Simulation summary

crystal	symmetry	case	method	remark	E_form [eV]	experiment
InAlO3	P63/mmc	neutral Al vacancy, 30-atom cell, from the pure elements	DFT (LDA)	doubtful: it includes the strain energy of another functional's geometry	12.6	-
Sn₂ZrPtS₄Se₄	-	neutral vacancy on the Sn sublattice in a sheet, 36-atom host supercell, chemical potentials taken from the elemental phases	DFT (PBE)	doubtful: it includes the strain energy of another functional's geometry	2.7	-
Hf₅CN₄	I4/m, No. 87	neutral N self-interstitial, 30-atom host supercell, chemical potentials taken from the elemental phases	DFT (PBE)	-	2.8	-
face-centered cubic Cu	-	neutral single vacancy, 27-atom host supercell, chemical potentials taken from the elemental phases	DFT (LDA)	doubtful: it includes the strain energy of another functional's geometry	1.4	Cu (Fm-3m): vacancy formation energy 1.28 eV (best value from quenching and positron annihilation)
SnGeBi₄Se₄Te₄	-	neutral vacancy on the Se sublattice (site 1 of 4) in a sheet, 28-atom host supercell, chemical potentials taken from the elemental phases	DFT (r2SCAN)	doubtful: it includes the strain energy of another functional's geometry	1.7	-
PbGe₁₁	P3m1, No. 156	neutral vacancy on the Ge sublattice (site 5 of 11), Ge-rich limit, 48-atom supercell	TPSS	doubtful: it includes the strain energy of another functional's geometry	1.8	-
ZrN	I4/mmm, No. 139	neutral interstitial H, Zr-rich chemical potentials, 32 atoms per supercell, biaxial ε∥ = -0.75% in (001)	PET-MAD-S 1.6 (machine-learned potential)	-	1.3	-
ScInSb₂Te₆	-	neutral In-on-Sb antisite (site 1 of 2) in a sheet, 20-atom host supercell, chemical potentials taken from the elemental phases	DFT (PBE)	doubtful: it includes the strain energy of another functional's geometry	-0.4	-
TiTa₂NbAl₁₂	Pmmm, No. 47	neutral Nb-on-Al antisite (site 1 of 6), 32-atom host supercell, chemical potentials taken from the elemental phases	DFT (PBE)	-	0.8	-
WMoS4	P-3m1	neutral Mo-on-W antisite, 48-atom cell, from the pure elements	DFT (LDA)	doubtful: it includes the strain energy of another functional's geometry	-0.2	-
In₅Sn	R32, No. 155	neutral Sn-on-In antisite (next to 10 In and 2 Sn), Sn-rich chemical potentials, 24 atoms per supercell, biaxial ε∥ = +2% in (0001)	SevenNet-l3i5 (machine-learned potential)	-	0.0	-
LaYTa2O8	P2	neutral Ta interstitial, 24-atom cell, from the pure elements	DFT (LDA)	doubtful: it includes the strain energy of another functional's geometry	3.8	-
LuH₂	I4/mmm, No. 139	neutral vacancy on the H sublattice, H-rich chemical potentials, 24 atoms per supercell, biaxial ε∥ = -2% in (001)	PET-MAD-S 1.6 (machine-learned potential)	-	1.1	-
Ti₂NbAl₅	Pmm2, No. 25	neutral Nb-on-Al antisite (site 2 of 5), 32-atom host supercell, chemical potentials taken from the elemental phases	DFT (PBEsol)	-	0.9	-
Ni2Cu	P-3m1	neutral Ni-on-Cu antisite, 27-atom cell, Ni-rich	DFT (PBE)	-	0.1	-
ordered In₀.₅Ga₀.₅S	P3̄m1, No. 164	neutral In self-interstitial, +0.75% biaxial (0001) strain, 32-atom supercell, elemental reference states	PET-OMAD-S+D3(BJ) (machine-learned potential)	-	1.7	-